amorphous In-Ga oxide (In:Ga = 1:1), In atom (bonded to 6 O at 2.00 to 2.60 Å), defect-free, quenched sample 8 by r2SCAN with semicore states (remark: such values missed their lab check, which had only other elements; a learned potential made the glass) => quadrupole coupling constant C_Q of ¹¹⁵In -438 MHz
amorphous InGaO_x (In/Ga = 1/5), O atom (neighbours Ga at 1.77 Å (which has 4 O), Ga at 1.78 Å (4 O); 2.34 Å from the defect) at interstitial H (charge -1; as H on metal; nearest metals In at 1.7 Å, Ga at 2.3 Å, Ga at 2.7 Å, Ga at 2.9 Å and Ga at 3.0 Å) by LAK ΔSCF on r2SCAN geometries (remark: not checked against measurements; a learned potential made the glass; usually not the lowest form at this charge; includes a lasting rearrangement of the glass; without the cell's charged background, about 0.2 eV higher per unit of positive charge) => O 1s core-level shift (CLS) from the mean O binding energy in the pristine film -1.10 eV
alpha-aluminum oxide, Ir substituting for Al, charge +3, spin 3/2, about C3 symmetry, nucleus: O with 4 Al at 1.83 to 2.03 Å, 3.48 Å from the atom with the most spin, mean of 3 alike by r2SCAN on HSE06 geometries => ¹⁷O quadrupole coupling constant 2.37 MHz, net unpaired spin inside the atomic Voronoi polyhedron 0.021 electrons
Mo((CH3)3CN)2(N(CH3)2)2* → Mo((CH3)3CN)2(N(CH3)2)* + N(CH3)2* on Mo(110) at an Zn precoverage of 14.3 nm⁻², simulation cell of 1.75 nm² in the surface plane by harmonic transition-state theory on optB88-vdW//rev-vdW-DF2 (remark: the same calculation in rev-vdW-DF2 missed its lab check on clean surfaces' barriers; DFT didn't follow the whole path; may be too fast, as any rise to the separated fragments isn't counted) => log10 of the rate constant of the forward reaction in s⁻¹ at 200 °C 6.6, log10 of the rate constant of the forward reaction in s⁻¹ at 300 °C 7.9, log10 of the rate constant of the forward reaction in s⁻¹ at 400 °C 8.7, log10 of the reactive sticking probability at 300 °C -2.6
clean (111) surface of iridium, C atom (bonded to H, 2 C and Co; C-C 1.40 to 1.44 Å, C-Co 2.15 Å; one of 4 alike) of intact adsorbed CoCp2, coverage = 0.98/nm2 by r2SCAN on r2SCAN+rVV10 geometries (remark: partly dissociated, with a bond stretched by over 18%; may be in another magnetic state) => Bader effective charge of carbon in the ground state -0.21 e, Bader charge of C with the core hole (hole charge included) -1.25 e, change in adsorbate Bader electron population from the ground state to the core-hole state (overestimates electron transfer) 0.81, initial-state C 1s CLS range over like atoms (max − min) 0.12 eV
the reaction Pt(MeCp)(CH3)3(g) + (CH3)3CNH2(g) → Pt(s) + CH3C(CH2)NH2(g) + 5 C2H4(g) by ωB97M(2) with measured sublimation enthalpies (remark: the same calculation in ωB97M-V missed its lab check) => ΔH(298 K) of reaction 2.53 eV
the reaction Co(CO)3(NO)* → Co(CO)2(NO)* + CO* on Co/Si-terminated CoSi2(110) by r2SCAN+rVV10//rev-vdW-DF2 (remark: this method puts whole depositions too far uphill; a bond is so stretched that an adsorbate may be little more than its pieces; a ligand is bound by another atom than usual) => reaction energy for separately adsorbed reactants and products -0.70 eV
fluorine-passivated Si(100)-2×1 surface with one fluorine atom on each dimer atom, etch step (*Si)2(*SiF)SiF + HF(g) → (*Si)2SiF2 + *SiHF (HF breaking the Si-Si dimer bond; biaxially strained by +2%), periodic slab with a lateral area of 1.23 nm² by r2SCAN+rVV10 (remark: not checked against measurements) => reactant adsorption energy (negative if bound) -0.43 eV
gas-phase ligand exchange between WHCl4 and SiH4 to form WH2Cl3 and SiH3Cl by ωB97X-D3(BJ) => length of the newly formed Si–Cl bond in the second product 2.05 Å, MBO of the newly formed Si–Cl bond in product 2 1.13, net charge on Si in the second product from Hirshfeld population analysis 0.34 e
free-standing Hf0.5Zr0.5O2 slab (parent phase: polar orthorhombic Pca21, orientation: (011), cation layers: 8), polarized along c, alternating planes of hafnium and zirconium, 1 oxygen per 37 Å² of each face exchanged one-to-one for NH by LDA on r2SCAN+rVV10 geometries (remark: not checked against measurements) => energy of the parent bulk crystal relative to the bulk monoclinic (P21/c) phase 43.3 meV per cation
hydroxylated ZnO (wurtzite) (0001), 5.6 bridging OH/nm^2, reaction OH* + EtOH → OEt* + H2O (surface group's replacement), 1.08 nm² slab cell by r2SCAN+rVV10 (remark: not checked against measurements; a more strongly bound state lies off this path; the polar slab has an unscreened field) => adsorption energy before reaction (negative if bound) -1.07 eV
gas-phase ligand exchange Rh(Me-amd)(CO)2 + GeH4 → RhH(CO)2 + GeH3N(C(CH3)(NCH3))(CH3), Me-amd: N,N'-dimethylacetamidinate by r2SCAN-D4//ωB97X-D3(BJ) (remark: not checked against measurements; the saddle lies below the separated products) => Δ‡H at 298 K (singlet PES, referenced to separated reactants) 55.8 kJ/mol
In0.5Ga0.5As (110) surface, bare before adsorption, with 4.1 × 10¹⁴ Cl atoms/cm² adsorbed, lateral cell area of 1.46 nm² by r2SCAN+rVV10 (remark: a rebuilt layer, which a real surface needn't reach; the alloy is an ordered stand-in) => pre-modification mean Bader charge of surface As that becomes bonded to 1 added Cl -0.65 e, mean net atomic charge (Bader) after modification, surface As with 1 added Cl neighbors 0.09 e, mean d(As–Ga) of intact back bonds, pre-modification, surface As receiving 1 added Cl 2.452 Å, mean As–Ga back-bond length after modification, intact back bonds of surface As bonded to 1 added Cl 2.515 Å
zinc-blende gallium arsenide, Pt at an interstitial site, charge +1, spin 1/2, about C1 symmetry, nucleus: As with 4 Ga at 2.45 to 2.46 Å, 3.77 Å from the atom with the most spin by r2SCAN on HSE06 geometries => net unpaired spin inside the atomic Voronoi polyhedron 0.017 electrons
reactant complex of the gas-phase ligand exchange MoHCp(CO)3 + Al(CH3)3 → MoH(CH3)(CO)3 + Al(CH3)2Cp, in the singlet electronic state by ωB97M-V//ωB97X-D3(BJ) (remark: not checked against measurements) => ΔH_298 with respect to the isolated reactants -38.9 kJ/mol
ZrCp(NMe₂)₃ on the bare (111) face of Al, molecular adsorption, coverage 0.91 nm⁻² by vdW-DF2 (remark: the same calculation in r2SCAN+rVV10 missed its lab check; the slab relaxes otherwise than in r2SCAN+rVV10; partly dissociated, with a bond stretched by over 18%) => ΔE_ads (negative means binding) -0.67 eV